Computed values

compound  space group  system  functional  average binding energy per H atom in the voids [eV]  ΔV/V_0 on H insertion [%]  computed E_g (H-filled) [eV]
Mg2Si2As3P  C2  element: H  HSE06  -0.40  2.9  2.40